Relaxed structures from a DFT study of the etch step (*O)SiF3 + ClF3(g) → *OClF2 + SiF4(g) (ClF3 breaking the last Si-O back bond; once the site has reacted with 1 HF) on α-quartz SiO2(0001) with 9.7 geminal silanols per nm²

They can include metastable forms, forms that only their symmetry keeps from distorting, and reference structures, such as a clean host or a free molecule. Many lattices were held, and may come from another functional. Learned potentials proposed many of the starting structures, and made any amorphous part.

A slab (1 Cl, 2 F, 27 H, 82 O and 34 Si atoms), relaxed in r2SCAN+rVV10 with the first 56 atoms held:
146
Lattice="12.8783 0 0 -6.4392 11.153 0 0 0 27.5" pbc="T T F"
O 4.898 0.035 6
H 0.004 0.703 6.009
O 0.299 1.628 6
H 8.283 2.296 6.009
O 8.578 3.221 6
H 3.683 3.89 6.009
O 3.978 4.815 6
H -0.916 5.483 6.009
O -0.621 6.408 6
H 7.363 7.076 6.009
O 7.658 8.001 6
H 2.764 8.669 6.009
O 3.058 9.595 6
H -1.836 10.263 6.009
H 6.634 0.006 6.192
H 2.035 1.599 6.192
H 10.314 3.192 6.192
H 5.714 4.786 6.192
H 1.115 6.379 6.192
H -3.484 7.972 6.192
H 4.794 9.565 6.192
O 7.541 0.274 6.441
O 2.942 1.867 6.441
O -1.658 3.46 6.441
O 6.621 5.053 6.441
O 2.022 6.647 6.441
O -2.578 8.24 6.441
O 5.701 9.833 6.441
Si 4.106 0.968 7.098
Si -0.493 2.562 7.098
Si 7.786 4.155 7.098
Si 3.187 5.748 7.098
Si -1.413 7.341 7.098
Si 6.866 8.935 7.098
Si 2.267 10.528 7.098
O 9.677 0.513 7.697
O 5.077 2.107 7.697
O 0.478 3.7 7.697
O 8.757 5.293 7.697
O 4.157 6.887 7.697
O -0.442 8.48 7.697
O -5.042 10.073 7.697
O -0.869 1.538 8.291
O 7.41 3.131 8.291
O 2.81 4.724 8.291
O -1.789 6.317 8.291
O 6.49 7.911 8.291
O 1.891 9.504 8.291
O -2.709 11.097 8.291
Si 10.744 0.739 8.89
Si 6.144 2.333 8.89
Si 1.545 3.926 8.89
Si -3.054 5.519 8.89
Si 5.225 7.113 8.89
Si 0.625 8.706 8.89
Si -3.974 10.299 8.89
O 6.672 0.912 9.441
O 2.062 2.529 9.533
O 10.295 4.112 9.51
O 5.694 5.692 9.487
O 1.075 7.284 9.497
O -3.485 8.885 9.471
O 4.787 10.469 9.473
O 10.06 1.577 10.088
O 5.478 3.151 10.112
O 0.857 4.757 10.09
O 9.126 6.391 10.089
O 4.486 7.933 10.064
O -0.053 9.54 10.089
O -4.657 11.139 10.09
Si -0.092 11.044 10.644
Si 1.743 1.47 10.719
Si 10.008 3.064 10.711
Si 5.424 4.657 10.699
Si 0.823 6.244 10.709
Si -3.739 7.888 10.715
Si 4.423 9.428 10.655
O 4.856 0.143 11.2
O 0.271 1.716 11.327
O 2.948 9.703 11.252
O 8.543 3.267 11.356
O 3.965 4.834 11.37
O -0.614 6.407 11.426
O 7.762 8.268 11.481
O 6.564 4.914 11.812
O 1.983 6.485 11.809
O -2.552 8.105 11.781
O 5.492 9.584 11.842
O 7.393 0.123 11.852
O 2.826 1.598 11.933
O -1.746 3.286 11.852
Si 4.172 0.878 12.448
Si 2.306 10.611 12.429
Si -0.436 2.599 12.486
Si 7.842 4.197 12.485
Si 3.267 5.783 12.482
Si -1.322 7.375 12.513
Si 6.84 9.059 12.544
O 9.782 0.592 12.907
O 0.626 3.675 13.038
O 8.924 5.266 13.01
O 4.345 6.863 12.987
O -0.227 8.45 13.015
O -5.334 10.44 13.11
O 5.153 1.932 13.153
O -2.552 10.797 13.542
H -6.022 11.003 13.513
O -0.84 1.641 13.729
O 7.342 3.323 13.743
O 1.962 9.722 13.734
O 2.797 4.948 13.783
O -1.859 6.609 13.823
O 6.491 8.121 13.801
Si 10.719 0.822 14.221
Si 6.148 2.42 14.343
Si 1.517 4.121 14.32
Si -3.027 5.588 14.312
Si 5.255 7.202 14.294
Si 0.716 8.844 14.271
Cl 2.687 0.01 14.732
O -2.126 4.337 14.843
O 4.933 10.644 14.821
H -1.117 9.869 14.948
O 6.009 5.942 14.966
O 1.436 7.627 15.048
O 6.973 1.246 15.091
O 2.222 2.923 15.148
H 4.516 9.805 15.098
H 10.344 3.502 15.152
H -0.38 4.874 15.212
O 0.578 5.085 15.244
H 5.591 5.087 15.197
H 1.001 6.762 15.226
H 6.627 0.35 15.286
H 8.917 1.608 15.297
O 9.88 1.761 15.26
O 5.246 3.357 15.333
H 3.355 7.844 15.306
O 4.309 8.051 15.321
O -0.205 9.783 15.257
H 4.293 3.165 15.377
H 7.971 6.21 15.354
O 8.935 6.218 15.474
H 1.734 2.231 15.635
F 3.876 0.598 15.754
F 1.5 0.529 16.041

A slab (1 Cl, 2 F, 27 H, 82 O and 34 Si atoms), relaxed in r2SCAN+rVV10 with the first 56 atoms held:
146
Lattice="12.8783 0 0 -6.4392 11.153 0 0 0 27.5" pbc="T T F"
O 4.898 0.035 6
H 0.004 0.703 6.009
O 0.299 1.628 6
H 8.283 2.296 6.009
O 8.578 3.221 6
H 3.683 3.89 6.009
O 3.978 4.815 6
H -0.916 5.483 6.009
O -0.621 6.408 6
H 7.363 7.076 6.009
O 7.658 8.001 6
H 2.764 8.669 6.009
O 3.058 9.595 6
H -1.836 10.263 6.009
H 6.634 0.006 6.192
H 2.035 1.599 6.192
H 10.314 3.192 6.192
H 5.714 4.786 6.192
H 1.115 6.379 6.192
H -3.484 7.972 6.192
H 4.794 9.565 6.192
O 7.541 0.274 6.441
O 2.942 1.867 6.441
O -1.658 3.46 6.441
O 6.621 5.053 6.441
O 2.022 6.647 6.441
O -2.578 8.24 6.441
O 5.701 9.833 6.441
Si 4.106 0.968 7.098
Si -0.493 2.562 7.098
Si 7.786 4.155 7.098
Si 3.187 5.748 7.098
Si -1.413 7.341 7.098
Si 6.866 8.935 7.098
Si 2.267 10.528 7.098
O 9.677 0.513 7.697
O 5.077 2.107 7.697
O 0.478 3.7 7.697
O 8.757 5.293 7.697
O 4.157 6.887 7.697
O -0.442 8.48 7.697
O -5.042 10.073 7.697
O -0.869 1.538 8.291
O 7.41 3.131 8.291
O 2.81 4.724 8.291
O -1.789 6.317 8.291
O 6.49 7.911 8.291
O 1.891 9.504 8.291
O -2.709 11.097 8.291
Si 10.744 0.739 8.89
Si 6.144 2.333 8.89
Si 1.545 3.926 8.89
Si -3.054 5.519 8.89
Si 5.225 7.113 8.89
Si 0.625 8.706 8.89
Si -3.974 10.299 8.89
O 6.675 0.924 9.468
O 2.056 2.525 9.523
O 10.287 4.103 9.494
O 5.69 5.692 9.486
O 1.095 7.295 9.513
O -3.462 8.885 9.456
O 4.771 10.466 9.483
O 10.056 1.569 10.09
O 5.465 3.162 10.106
O 0.868 4.772 10.094
O 9.124 6.379 10.083
O 4.481 7.926 10.064
O -0.054 9.547 10.085
O -4.662 11.135 10.085
Si 1.734 1.468 10.703
Si 9.988 3.062 10.694
Si 5.422 4.666 10.707
Si 0.845 6.259 10.734
Si -3.754 7.88 10.686
Si 4.389 9.417 10.654
Si -0.08 11.044 10.666
O 4.863 0.143 11.219
O 2.912 9.663 11.248
O 0.254 1.695 11.307
O 8.53 3.256 11.349
O 3.989 4.87 11.42
O -0.596 6.468 11.437
O 7.699 8.249 11.358
O -1.764 3.292 11.831
O 6.578 4.921 11.803
O 1.997 6.482 11.85
O -2.617 8.088 11.802
O 7.406 0.105 11.88
O 2.811 1.605 11.919
O 5.444 9.572 11.859
Si 4.149 0.88 12.444
Si -0.45 2.61 12.447
Si 7.836 4.186 12.485
Si -1.35 7.406 12.526
Si 6.822 9.015 12.467
Si 2.283 10.523 12.47
Si 3.278 5.792 12.557
O 9.815 0.438 12.984
O 0.616 3.686 12.972
O 8.926 5.239 13.018
O -5.322 10.423 12.952
O 4.327 6.873 13.12
O -0.336 8.538 13.059
H -5.976 11.123 13.122
O 5.116 1.907 13.192
O -2.633 10.772 13.506
O -0.843 1.639 13.686
O 7.327 3.29 13.723
O 6.574 8.073 13.73
O 1.911 9.615 13.743
O 2.785 4.886 13.807
O -1.856 6.588 13.819
Si 10.741 0.828 14.252
Si 1.493 4.05 14.294
Si -3.019 5.57 14.312
Si 0.651 8.785 14.328
Si 6.151 2.386 14.352
Si 5.357 7.183 14.357
Cl -3.886 11.03 14.582
O -2.121 4.312 14.833
O 6.126 5.865 14.901
O 4.925 10.687 15.006
O 6.989 1.206 15.068
O 2.134 2.771 15.056
H 10.335 3.48 15.137
O 1.179 7.499 15.093
O 9.867 1.8 15.227
H -0.429 4.73 15.194
H 5.675 5.051 15.198
H 0.808 6.593 15.16
H 6.632 0.314 15.284
H 8.908 1.618 15.27
O 0.53 4.944 15.256
H 4.318 3.129 15.411
O 5.271 3.307 15.375
H 7.984 6.152 15.37
H 4.479 8.907 15.447
O -0.1 9.818 15.374
H 5.812 10.853 15.406
H 1.569 2.097 15.482
O 8.95 6.193 15.484
O 4.619 7.952 15.556
F 0.988 0.327 15.749
F 3.545 0.41 15.811
H -0.51 9.425 16.15

A slab (1 Cl, 2 F, 27 H, 82 O and 34 Si atoms), relaxed in r2SCAN+rVV10 with the first 56 atoms held:
146
Lattice="12.8783 0 0 -6.4392 11.153 0 0 0 27.5" pbc="T T F"
O 4.898 0.035 6
H 0.004 0.703 6.009
O 0.299 1.628 6
H 8.283 2.296 6.009
O 8.578 3.221 6
H 3.683 3.89 6.009
O 3.978 4.815 6
H -0.916 5.483 6.009
O -0.621 6.408 6
H 7.363 7.076 6.009
O 7.658 8.001 6
H 2.764 8.669 6.009
O 3.058 9.595 6
H -1.836 10.263 6.009
H 6.634 0.006 6.192
H 2.035 1.599 6.192
H 10.314 3.192 6.192
H 5.714 4.786 6.192
H 1.115 6.379 6.192
H -3.484 7.972 6.192
H 4.794 9.565 6.192
O 7.541 0.274 6.441
O 2.942 1.867 6.441
O -1.658 3.46 6.441
O 6.621 5.053 6.441
O 2.022 6.647 6.441
O -2.578 8.24 6.441
O 5.701 9.833 6.441
Si 4.106 0.968 7.098
Si -0.493 2.562 7.098
Si 7.786 4.155 7.098
Si 3.187 5.748 7.098
Si -1.413 7.341 7.098
Si 6.866 8.935 7.098
Si 2.267 10.528 7.098
O 9.677 0.513 7.697
O 5.077 2.107 7.697
O 0.478 3.7 7.697
O 8.757 5.293 7.697
O 4.157 6.887 7.697
O -0.442 8.48 7.697
O -5.042 10.073 7.697
O -0.869 1.538 8.291
O 7.41 3.131 8.291
O 2.81 4.724 8.291
O -1.789 6.317 8.291
O 6.49 7.911 8.291
O 1.891 9.504 8.291
O -2.709 11.097 8.291
Si 10.744 0.739 8.89
Si 6.144 2.333 8.89
Si 1.545 3.926 8.89
Si -3.054 5.519 8.89
Si 5.225 7.113 8.89
Si 0.625 8.706 8.89
Si -3.974 10.299 8.89
O 6.656 0.912 9.452
O 2.072 2.532 9.531
O 10.3 4.108 9.498
O 5.699 5.695 9.487
O 1.09 7.289 9.501
O -3.5 8.883 9.477
O 4.779 10.465 9.472
O 10.062 1.573 10.089
O 5.476 3.158 10.11
O 0.864 4.762 10.093
O 9.123 6.381 10.088
O 4.479 7.928 10.062
O -0.053 9.542 10.089
O -4.655 11.145 10.086
Si 4.404 9.422 10.649
Si 1.757 1.474 10.714
Si 10.004 3.065 10.699
Si 5.434 4.663 10.704
Si 0.84 6.251 10.717
Si -3.759 7.876 10.714
Si -0.09 11.042 10.659
O 4.863 0.122 11.241
O 2.932 9.692 11.25
O 0.284 1.721 11.325
O 8.542 3.266 11.341
O 3.988 4.856 11.393
O -0.604 6.432 11.418
O 7.725 8.221 11.468
O -1.75 3.288 11.842
O 6.584 4.916 11.807
O 1.994 6.483 11.827
O -2.58 8.098 11.787
O 5.472 9.583 11.838
O 7.408 0.134 11.853
O 2.832 1.596 11.936
Si 2.304 10.594 12.441
Si 4.162 0.863 12.476
Si -0.43 2.622 12.467
Si 7.853 4.189 12.484
Si 3.283 5.794 12.515
Si -1.327 7.391 12.505
Si 6.813 9.031 12.526
O 9.809 0.55 12.92
O 0.613 3.713 13.011
O 8.95 5.24 13.011
O 4.346 6.882 13.042
O -0.261 8.491 13.009
O -5.33 10.438 13.003
O 5.144 1.898 13.203
H -5.989 11.137 13.165
O -2.611 10.785 13.568
O -0.813 1.634 13.7
O 7.36 3.282 13.719
O 1.94 9.713 13.738
O 2.809 4.917 13.79
O -1.841 6.611 13.815
O 6.486 8.151 13.822
Si 10.735 0.845 14.217
Si 1.507 4.115 14.31
Si -3.001 5.586 14.308
Si 5.322 7.131 14.334
Si 0.689 8.844 14.276
Si 6.183 2.385 14.356
Cl -3.908 11.092 14.658
O -2.09 4.345 14.844
O 6.208 5.848 14.793
O 4.784 10.605 14.864
O 1.385 7.618 15.04
H -1.144 9.858 15.002
O 7.02 1.212 15.088
O 2.148 2.857 15.106
H 10.375 3.507 15.144
O 9.91 1.824 15.229
H -0.381 4.858 15.217
H 5.776 5.054 15.166
H 0.964 6.751 15.226
H 6.67 0.316 15.283
H 8.955 1.637 15.312
O 0.579 5.067 15.252
H 7.991 6.174 15.322
O -0.216 9.8 15.266
H 4.362 3.16 15.424
O 5.317 3.322 15.376
H 3.534 7.92 15.423
O 8.955 6.219 15.461
H 5.527 10.621 15.483
H 1.591 2.2 15.56
O 4.452 7.659 15.578
F 1.11 0.383 15.84
F 3.582 0.491 15.833

A slab (1 Cl, 2 F, 27 H, 82 O and 34 Si atoms), relaxed in r2SCAN+rVV10 with the first 56 atoms held:
146
Lattice="12.8783 0 0 -6.4392 11.153 0 0 0 27.5" pbc="T T F"
O 4.898 0.035 6
H 0.004 0.703 6.009
O 0.299 1.628 6
H 8.283 2.296 6.009
O 8.578 3.222 6
H 3.683 3.89 6.009
O 3.978 4.815 6
H -0.916 5.483 6.009
O -0.621 6.408 6
H 7.363 7.076 6.009
O 7.658 8.001 6
H 2.764 8.669 6.009
O 3.058 9.595 6
H -1.836 10.263 6.009
H 6.634 0.006 6.192
H 2.035 1.599 6.192
H 10.314 3.192 6.192
H 5.714 4.786 6.192
H 1.115 6.379 6.192
H -3.484 7.972 6.192
H 4.794 9.565 6.192
O 7.541 0.274 6.441
O 2.942 1.867 6.441
O -1.658 3.46 6.441
O 6.621 5.054 6.441
O 2.022 6.647 6.441
O -2.578 8.24 6.441
O 5.701 9.833 6.441
Si 4.106 0.968 7.098
Si -0.493 2.562 7.098
Si 7.786 4.155 7.098
Si 3.186 5.748 7.098
Si -1.413 7.342 7.098
Si 6.866 8.935 7.098
Si 2.267 10.528 7.098
O 9.677 0.514 7.697
O 5.077 2.107 7.697
O 0.478 3.7 7.697
O 8.757 5.293 7.697
O 4.157 6.887 7.697
O -0.442 8.48 7.697
O -5.042 10.073 7.697
O -0.869 1.538 8.291
O 7.41 3.131 8.291
O 2.81 4.724 8.291
O -1.789 6.317 8.291
O 6.49 7.911 8.291
O 1.891 9.504 8.291
O -2.709 11.097 8.291
Si 10.744 0.739 8.89
Si 6.144 2.333 8.89
Si 1.545 3.926 8.89
Si -3.054 5.519 8.89
Si 5.224 7.113 8.89
Si 0.625 8.706 8.89
Si -3.974 10.299 8.89
O 6.68 0.915 9.438
O 10.307 4.102 9.478
O 5.684 5.69 9.495
O 1.091 7.303 9.529
O -3.484 8.885 9.472
O 4.788 10.468 9.468
O 2.061 2.538 9.56
O 10.043 1.569 10.081
O 5.473 3.147 10.112
O 0.846 4.773 10.076
O 9.135 6.383 10.094
O 4.482 7.932 10.062
O -0.076 9.55 10.078
O -4.65 11.146 10.089
Si -0.1 11.052 10.639
Si 1.718 1.467 10.73
Si 9.989 3.065 10.677
Si 5.408 4.651 10.702
Si 0.824 6.247 10.728
Si -3.749 7.885 10.715
Si 4.421 9.428 10.651
O 4.848 0.206 11.191
O 2.937 9.702 11.233
O 0.236 1.71 11.308
O 8.514 3.299 11.285
O 3.946 4.806 11.37
O -0.61 6.443 11.44
O 7.728 8.237 11.443
O -1.791 3.283 11.836
O 6.533 4.906 11.834
O -2.567 8.112 11.788
O 5.479 9.59 11.841
O 7.379 0.116 11.854
O 1.973 6.445 11.854
O 2.783 1.597 11.98
Si 4.183 0.966 12.432
Si 7.846 4.203 12.45
Si 2.297 10.598 12.419
Si -0.474 2.603 12.46
Si 3.249 5.713 12.517
Si -1.34 7.39 12.534
Si 6.855 9.082 12.517
O 9.774 0.567 12.914
O 0.572 3.718 12.956
O 8.915 5.277 12.983
O 4.326 6.784 13.044
O -5.224 10.407 13.011
O 5.153 2.044 13.105
O -0.261 8.468 13.079
O -2.319 10.771 13.484
H -5.787 10.985 13.548
O -0.864 1.664 13.714
O 7.414 3.279 13.7
O 1.952 9.696 13.714
O 2.778 4.822 13.788
O -1.868 6.586 13.823
O 6.475 8.144 13.774
Si 10.728 0.813 14.214
Si 6.202 2.409 14.3
Si 1.417 4.091 14.291
Si -3.047 5.576 14.299
Si 5.273 7.207 14.295
Si 0.749 8.792 14.293
F -3.409 8.989 14.598
O -2.151 4.32 14.826
O 4.961 10.653 14.838
Cl -3.06 10.602 14.893
O 6.957 1.149 14.974
O 6.066 5.986 14.999
O 1.465 7.559 15.044
H 10.325 3.485 15.141
O 0.523 5.158 15.149
H 1.029 6.668 15.139
H 4.544 9.804 15.082
H 6.568 0.277 15.184
H 2.479 2.246 15.159
H -0.434 4.942 15.165
H 5.683 5.112 15.219
F 3.796 1.254 15.349
H 8.912 1.569 15.265
O 9.873 1.728 15.268
O 1.721 2.848 15.252
H 7.95 6.214 15.329
H 3.372 7.829 15.298
O 4.322 8.056 15.323
O 5.465 3.394 15.379
O -0.091 9.699 15.391
O 8.912 6.179 15.472
H 4.689 3.014 15.809
H -0.035 9.395 16.301

A slab (1 Cl, 2 F, 27 H, 82 O and 34 Si atoms), relaxed in r2SCAN+rVV10 with the first 56 atoms held:
146
Lattice="12.8783 0 0 -6.4392 11.153 0 0 0 27.5" pbc="T T F"
O 4.898 0.035 6
H 0.004 0.703 6.009
O 0.299 1.628 6
H 8.283 2.296 6.009
O 8.578 3.221 6
H 3.683 3.89 6.009
O 3.978 4.815 6
H -0.916 5.483 6.009
O -0.621 6.408 6
H 7.363 7.076 6.009
O 7.658 8.001 6
H 2.764 8.669 6.009
O 3.058 9.595 6
H -1.836 10.263 6.009
H 6.634 0.006 6.192
H 2.035 1.599 6.192
H 10.314 3.192 6.192
H 5.714 4.786 6.192
H 1.115 6.379 6.192
H -3.484 7.972 6.192
H 4.794 9.565 6.192
O 7.541 0.274 6.441
O 2.942 1.867 6.441
O -1.658 3.46 6.441
O 6.621 5.053 6.441
O 2.022 6.647 6.441
O -2.578 8.24 6.441
O 5.701 9.833 6.441
Si 4.106 0.968 7.098
Si -0.493 2.562 7.098
Si 7.786 4.155 7.098
Si 3.187 5.748 7.098
Si -1.413 7.341 7.098
Si 6.866 8.935 7.098
Si 2.267 10.528 7.098
O 9.677 0.513 7.697
O 5.077 2.107 7.697
O 0.478 3.7 7.697
O 8.757 5.293 7.697
O 4.157 6.887 7.697
O -0.442 8.48 7.697
O -5.042 10.073 7.697
O -0.869 1.538 8.291
O 7.41 3.131 8.291
O 2.81 4.724 8.291
O -1.789 6.317 8.291
O 6.49 7.911 8.291
O 1.891 9.504 8.291
O -2.709 11.097 8.291
Si 10.744 0.739 8.89
Si 6.144 2.333 8.89
Si 1.545 3.926 8.89
Si -3.054 5.519 8.89
Si 5.225 7.113 8.89
Si 0.625 8.706 8.89
Si -3.974 10.299 8.89
O 6.633 0.91 9.463
O 2.066 2.536 9.543
O 10.303 4.103 9.48
O 5.69 5.691 9.482
O 1.091 7.291 9.504
O -3.496 8.879 9.468
O 4.8 10.479 9.494
O 10.038 1.572 10.077
O 5.472 3.162 10.102
O 0.837 4.76 10.076
O 9.137 6.378 10.092
O 4.491 7.934 10.064
O -0.064 9.546 10.088
O -4.629 11.149 10.101
Si 1.775 1.478 10.739
Si 9.993 3.064 10.678
Si 5.415 4.661 10.696
Si 0.806 6.243 10.701
Si -3.758 7.877 10.706
Si 4.436 9.424 10.667
Si -0.099 11.043 10.679
O 4.884 0.134 11.334
O 0.297 1.717 11.347
O 8.526 3.297 11.309
O 2.958 9.688 11.254
O 3.955 4.843 11.364
O -0.647 6.439 11.38
O 7.709 8.186 11.434
O 7.44 0.138 11.835
O -1.77 3.278 11.824
O 6.553 4.94 11.81
O 1.937 6.447 11.838
O -2.594 8.122 11.799
O 2.862 1.652 11.945
O 5.489 9.553 11.874
Si 7.868 4.252 12.437
Si 2.336 10.614 12.428
Si 4.243 1.032 12.512
Si -0.443 2.628 12.457
Si 3.232 5.748 12.492
Si -1.326 7.407 12.482
Si 6.857 9.014 12.53
O 9.849 0.565 12.898
O 8.965 5.343 12.902
O 5.276 2.176 13.005
O 0.558 3.79 12.954
O 4.271 6.858 13.014
O -0.222 8.474 12.977
O -5.186 10.287 13.081
O 1.972 9.726 13.728
H -5.734 10.836 13.663
O 4.046 0.035 13.82
O -0.834 1.745 13.752
O 7.45 3.437 13.762
O 2.781 4.871 13.781
O -1.828 6.626 13.805
O 6.501 8.038 13.789
Si 10.76 0.866 14.217
Si 0.707 8.864 14.248
Si 6.266 2.457 14.284
Si 1.439 4.121 14.271
Si -3.074 5.686 14.253
Si 5.193 7.22 14.292
O 7.11 1.176 14.813
H -1.098 9.988 14.84
O 5.011 10.724 14.864
O -2.344 4.448 14.989
O 5.722 5.865 15.025
H 8.397 7.267 14.961
O 1.42 7.649 15.038
H 6.722 0.331 15.119
Cl 2.871 0.381 15.105
O 1.944 2.793 15.06
H 10.155 3.553 15.133
H 4.58 9.88 15.107
H 8.902 1.596 15.204
O 9.861 1.794 15.219
H -0.409 4.921 15.241
O 0.553 5.092 15.244
H 0.982 6.791 15.227
O -0.228 9.794 15.224
H 6.656 5.837 15.281
O 8.79 6.445 15.286
H 3.342 7.952 15.307
O 4.298 8.149 15.29
H 5.175 4.022 15.42
O 5.427 3.089 15.503
F -3.457 9.956 15.485
H 1.404 2.403 15.761
F 1.666 0.504 16.426
